DFT results

With r2SCAN+rVV10, we obtain for BaPd4Bi12 (space group Im-3) a mean atomic volume of 28.7 Å3/atom.
With r2SCAN+rVV10, we obtain for orthorhombic La3SnSi (space group Cmmm) a ρ of 6.09 g cm⁻³, an energy relative to competing phases of 52 meV per atom, an E_coh per atom of 4.96 eV atom⁻¹ and a density of states at the Fermi level of 0.73 per eV per atom.